Simulation summary

| formula | symmetry | system | method | remark | result | observed |
|---|---|---|---|---|---|---|
| Ga4Ca3Si2 | - | (110)-cut slab, roughly 8 angstroms thick, using the ordered phase's crystallographic axes | HSE | - | calculated band gap 0.00 eV | - |
| BaNiO3 (barium nickelate) | #186 | titanium-on-barium substitution, substituted fraction x = 1/6 | LDA | - | calculated gap between filled and empty levels 0.053 eV | - |
| ZrMn2B2 | I4/mmm | (100) surface, 8.4 Å film | r²SCAN | - | mean distance to the nearest neighbour 2.092 Å; distance between the film's outermost nuclei 7.259 Å; shortest distance between two atoms 1.666 Å | - |
| V3Si | C2 | Ga substituting for Si, 1 in 8 | r²SCAN | - | substitution energy 1.33 eV | - |
| CuAu2Ta | #99 | (110)-oriented surface, t_film = 8.1 Å | r2SCAN+SOC | - | density of states within about 0.2 eV of the Fermi level 0.668 states/eV per atom | - |
| Ba2As3P3 | Cm | - | TPSS | doubtful: it includes the strain energy of another functional's geometry | energy of mixing from BaP3 and BaAs3 in the C2/m structure 37.20 meV/atom | - |
| Al5Rh4Ir | #123 | (101)-oriented surface, t_film = 11.7 Å | HSE03 | doubtful: it includes the strain energy of another functional's geometry | surface energy 2.76 J/m² | - |
| Mo2BC (molybdenum borocarbide) | #63 | (100)-oriented surface, t_film = 7.7 Å | HSE | - | density of states within about 0.2 eV of the Fermi level 0.366 states/eV per atom | - |
| Hf5Sb3 | #69 | - | HSE | - | density of states within about 0.4 eV of the Fermi level 0.363 states/eV per atom | - |
| CdSn2I6 | C2/m | neutral I vacancy (next to 2 Cd and 1 Sn), 27-atom cell | HSE06+D3(BJ) | - | calculated widest gap near the Fermi level 1.651 eV; calculated gap between filled and empty levels 0.000 eV | - |
| In2ScN3 | #156 | neutral scandium on the indium site (site 1 of 2), 24-atom simulation cell | HSE | - | mean outward shift of the defect site's first shell of neighbours -0.051 Å; largest shift of a host atom 0.056 Å | - |
| BiAgBa | #187 | neutral bismuth monovacancy, 24-atom host supercell, chemical potentials taken from the elemental phases | r²SCAN | - | formation energy 2.86 eV | - |
| RbSO2H | #12 | neutral rubidium monovacancy (10-fold site), 40-atom simulation cell | LDA | - | net spin moment of the cell 1 μB; largest spin moment on one atom 0.413 μB | - |
| Au3Pd | #25 | neutral hydrogen at an interstitial site, 32-atom simulation cell | r2SCAN+SOC | - | density of states within about 0.4 eV of the Fermi level 0.327 states/eV per atom | - |
| ordered MoSSe0.5Te0.5 | #6 | nanosheet, 2 ML | LDA | doubtful | electron affinity 4.05 eV | - |
| RhTi7 | #71 | (100)-oriented surface, t_film = 7.7 Å | r²SCAN | - | work function 3.45 eV | - |
| Ga4AuPd3Ca2 | #115 | neutral palladium on the gallium site (site 3 of 3), 30-atom host supercell, chemical potentials taken from the elemental phases | MS-B86bl | doubtful: it includes the strain energy of another functional's geometry | formation energy 0.70 eV | - |
| beta-Mn-type Al2Mo3C | - | silver-on-molybdenum substitution, substituted fraction x = 1/12 | r²SCAN | - | lattice constant a 6.882 Å; mean distance from the doped site to its 2 nearest neighbours 2.374 Å; change in volume per atom 1.075 % | - |
| Cr7VC4O4 | #8 | - | GGA-PBEsol | doubtful: the cells may be in different spin or electronic states, so their differences needn't come from the stated change | volume 8.9 Å³ per atom | - |
| Al3CoSc2 | #194 | (10-10)-oriented surface, t_film = 9.1 Å | HSE | - | calculated band gap 0.00 eV | - |
| Ta5Nb3 | P4/mmm | (110) surface, 11.6 Å film | r²SCAN | - | mean distance to the nearest neighbour 2.781 Å; distance between the film's outermost nuclei 9.277 Å; shortest distance between two atoms 2.741 Å | - |
| GaZnAg2Ca4 | #166 | (11-20)-oriented surface, t_film = 5.1 Å | r²SCAN | - | mean distance to the nearest neighbour 2.963 Å; distance between the film's outermost nuclei 2.923 Å; shortest distance between two atoms 2.929 Å | - |
| orthorhombic copper germanide | - | (001)-oriented surface, t_film = 4.5 Å | HSE | doubtful | work function 4.73 eV | Cu3Ge (Pmmn): work function 4.47 eV (epitaxial film on sapphire, average value, Kelvin probe force microscopy) |
| AgRhMg6 | #139 | (100)-oriented surface, t_film = 6.8 Å | HSE | - | work function 3.78 eV | - |